Calculated properties

Q: What does HSE06 give for the point defect Zr_V (15-fold site) in V6Cr7 (R-3m) (1 of 24 replaced)?
A: The D(E) averaged from about 0.4 eV below to about 0.4 eV above EF is 0.622 states/eV per atom.

Q: What does PBEsol give for the (100) surface of Fe3Co (P4/nmm) (4.2 Å film)?
A: The E_vac − EF is 3.98 eV.

Q: What does r2SCAN give for the point defect Al_Zn (site 1 of 3) in Sr2Pd3CuZn4 (P-4m2) (Al doping level: 25%)?
A: The lattice parameter a is 4.374 Å, the lattice constant c is 10.24 Å, the average nearest-neighbor distance at the 4-coordinate dopant site is 2.544 Å and the ΔV_atom/V_atom is 0.734 %.

Task: estimate the PBEsol result for Ti3Si2 (P4/mbm).
Answer: D(E) averaged from about 0.4 eV below to about 0.4 eV above EF 0.783 states/eV per atom

Q: What does SG4 give for the point defect Zn_Au (site 6 of 7) in Au13Cu2 (P-1) (1 of 26 replaced) (remark: doubtful: it includes the strain energy of another functional's geometry)?
A: The energy of substitution is -0.60 eV.

Q: What does vdW-DF-cx give for the point defect Bi_Ge in C38-type MnAlGe (1 of 8 replaced)?
A: The D(E) averaged from about 0.4 eV below to about 0.4 eV above EF is 0.548 states/eV per atom, the spin polarization near EF is -9.15 %, the net magnetic moment of the simulation cell (spin only) is 17.53 μB and the largest local spin magnetic moment μ_spin is 2.321 μB.

Task: estimate the r2SCAN+rVV10 result for the (110) face of Ta2CN (Cmc21) (12.4 Å thick film).
Answer: theoretical electronic band gap 0.00 eV

Q: What does HSE06 give for the (100) face of BaMgPt2Al (I-4m2) (6.4 Å thick film)?
A: The E_vac − EF is 3.46 eV.

Task: estimate the PBEsol result for the (100) face of PtGeTe (Pca21) (12.5 Å thick film).
Answer: specific surface energy 1.03 J/m^2

Q: What does LDA give for the (110) face of La2NSeF (C2/m) (11.4 Å thick film)?
A: The EA is 2.81 eV.

Task: estimate the GAM result for a (110) film of CaLaZnIn (about 8 Å thick).
Answer: theoretical electronic band gap 0.00 eV

Q: What does PET-MAD-S 1.6 (machine-learned potential) give for Hf5Ti3Ru2 (P1)?
A: The aggregate shear-wave velocity VS is 2.276 km s⁻¹ and the Debye temperature derived from elastic moduli is 285.5 K.

Q: What does PBEsol give for the (001) surface of TiNbSi4 (C2/m) (7.2 Å film)?
A: The specific surface energy is 1.81 J/m^2.

Task: estimate the r2SCAN result for the (110) face of ScNiCu (I4mm) (4.5 Å thick film).
Answer: specific surface energy 1.23 J/m^2

Task: estimate the PBEsol result for the point defect Sc_Ti in LiNbO3-type MgTiO3 (1 of 8 replaced) (remark: doubtful: the moment doesn't fit the electron count, so bands are partly filled on this k-mesh).
Answer: net magnetic moment of the simulation cell (spin only) 0.888 μB and largest local spin magnetic moment μ_spin 0.086 μB

Q: What does r2SCAN+D3(BJ) give for Hf4ZrS2Se8 (P3m1)?
A: The lattice parameter a is 3.732 Å and the lattice constant c is 30.68 Å.

Q: What does r2SCAN give for Pb2CGe (R3m)?
A: The E_f is 0.96 eV atom⁻¹.

Task: estimate the HSE06 result for the (110) surface of TiNb2C2 (C2/c) (4.4 Å film) (remark: doubtful: it includes the strain energy of another functional's geometry).
Answer: specific surface energy 3.07 J/m^2

Q: What does PET-OMAD-S (machine-learned potential) give for the (11-20) face of HfMoN2 (P-6m2) (5.9 Å thick film)?
A: The specific surface energy is 2.27 J/m^2.

Task: estimate the PBEsol result for the (11-20) face of AuInBi (P63mc) (6.7 Å thick film).
Answer: E_vac − EF 4.40 eV

Q: What does BEEF-vdW give for the (010) face of Pb4SnS3Se2 (Cm) (8.4 Å thick film) (remark: doubtful: it includes the strain energy of another functional's geometry)?
A: The specific surface energy is 0.27 J/m^2.

Q: What does PBEsol give for the point defect V_Si[0] (9-fold site) in Ti3Ni4Si4 (C2/m) (33-atom supercell, elemental reference states)?
A: The formation energy E_f is 3.64 eV.

Q: What does HSE12s give for the point defect W_Hf in HfTa5C6 (P-3m1) (1 of 4 replaced)?
A: The D(E) averaged from about 0.4 eV below to about 0.4 eV above EF is 0.245 states/eV per atom.

Task: estimate the r2SCAN+rVV10+SOC result for the point defect Cd_Mg in MgAg2Zn (Fm-3m) (1 of 8 replaced).
Answer: D(E) averaged from about 0.4 eV below to about 0.4 eV above EF 0.261 states/eV per atom

Q: What does r2SCAN+rVV10 give for the point defect V_Fe[0] in BaFeRhAs2 (I-4m2) (25-atom supercell)?
A: The D(E) averaged from about 0.4 eV below to about 0.4 eV above EF is 0.544 states/eV per atom.

Task: estimate the HSE06 result for B2 RuAl (Pm-3m).
Answer: D(E) averaged from about 0.4 eV below to about 0.4 eV above EF 0.606 states/eV per atom

Q: What does PBEsol give for the point defect Zr_Sr in tetragonal perovskite SrRuO3 (I4/mcm) (1 of 8 replaced)?
A: The D(E) averaged from about 0.4 eV below to about 0.4 eV above EF is 0.576 states/eV per atom, the spin polarization near EF is -27.12 %, the net magnetic moment of the simulation cell (spin only) is 11.7 μB and the largest local spin magnetic moment μ_spin is 0.877 μB.

Task: estimate the r2SCAN+SOC result for the point defect Pd_Ag in AgAl7 (Fm-3m) (1 of 4 replaced).
Answer: energy of substitution -1.76 eV

Q: What does HSE06 give for the point defect Li_i[0] in KInO2 (R-3m) (28-atom supercell)?
A: The theoretical largest spacing between adjacent energy levels near the Fermi level is 3.545 eV and the theoretical highest occupied to lowest unoccupied eigenvalue gap is 0.000 eV.

Task: estimate the HSE06 result for the (10-10) face of HfMo2N3 (P6322) (13.0 Å thick film).
Answer: theoretical electronic band gap 0.00 eV

Task: estimate the r2SCAN result for PtPd2Al (I4/mcm).
Answer: theoretical electronic band gap 0.00 eV

Task: estimate the GAM result for a 2D form of InGaSe3 (P21/m) (thickness of 2 layers).
Answer: me* 0.31 m0